With HSE12s, we obtain for the (001) face of gold aluminum sulfide (AuAlS₂) in C2/c (film thickness 8.8 Å) a calculated direct gap Eg,dir of 2.955 eV.

With DFT-r2SCAN, we obtain for a substitutional Bi impurity at the Sn site (BiSn) in intermetallic Pd₅Sn₂ in C2/c (1-in-8 replacement) a ΔE_sub of 0.9 eV.

Calculations on a neutral Sb vacancy defect (VSb) in rubidium magnesium antimonide (RbMgSb) in P4/nmm (48-site supercell) with r2SCAN+D3(BJ)-ATM yield a calculated widest DOS gap near the Fermi level EF of 1.028 eV and a calculated occupied-unoccupied gap of 0.000 eV.

With WC, we obtain for a 2D form of Mo₃W₂S₂Se₈ an IP of 5.4 eV.